First-principles data

At the transition-state theory on r2SCAN+rVV10 level, the Mg monomer at an A step (square microfacet) on Ag(111) (remark: this method missed its lab check on barriers) shows a rate per path of descending the step by a hop (25 °C) of 7.1e+06 s⁻¹, a rate per path of descending the step by a hop (100 °C) of 9.5e+07 s⁻¹, a rate per path of descending the step by a hop (250 °C) of 1.8e+09 s⁻¹ and a rate per path of descending the step by a hop (400 °C) of 9.4e+09 s⁻¹.
According to transition-state theory on RPBE with r2SCAN+rVV10's prefactor, a single Zn atom adsorbed at a close-packed step of Al(100) (remark: the same calculation in r2SCAN+rVV10 missed its lab check on barriers) has a rate per path of descending the step by a hop (25 °C) of 61000 s⁻¹, a rate per path of descending the step by a hop (100 °C) of 2.5e+06 s⁻¹, a rate per path of descending the step by a hop (250 °C) of 1.7e+08 s⁻¹ and a rate per path of descending the step by a hop (400 °C) of 1.8e+09 s⁻¹.
At the transition-state theory on RPBE with r2SCAN+rVV10's prefactor level, one Mn adatom at the triangular-microfaceted B step of the Ir(111) surface (remark: the same calculation in r2SCAN+rVV10 missed its lab check on barriers) shows a rate per path of descending the step by a hop (25 °C) of 980000 s⁻¹, a rate per path of descending the step by a hop (100 °C) of 1.9e+07 s⁻¹, a rate per path of descending the step by a hop (250 °C) of 5.6e+08 s⁻¹ and a rate per path of descending the step by a hop (400 °C) of 3.7e+09 s⁻¹.
At the transition-state theory on PBEsol with r2SCAN+rVV10's prefactor level, one Mg adatom at the triangular-microfaceted B step of the Au(111) surface (remark: the same calculation in r2SCAN+rVV10 missed its lab check on barriers) shows a rate per path of descending the step by a hop (25 °C) of 1.3e+07 s⁻¹, a rate per path of descending the step by a hop (100 °C) of 1.6e+08 s⁻¹, a rate per path of descending the step by a hop (250 °C) of 2.8e+09 s⁻¹ and a rate per path of descending the step by a hop (400 °C) of 1.4e+10 s⁻¹.
At the transition-state theory on RPBE with PBEsol's prefactor level, one Bi adatom at the triangular-microfaceted B step of the Pt(111) surface (remark: the same calculation in r2SCAN+rVV10 missed its lab check on barriers; the program warned about an electronic state) shows a rate per path of descending the step by a hop (25 °C) of 1900 s⁻¹, a rate per path of descending the step by a hop (100 °C) of 110000 s⁻¹, a rate per path of descending the step by a hop (250 °C) of 1.3e+07 s⁻¹ and a rate per path of descending the step by a hop (400 °C) of 1.7e+08 s⁻¹.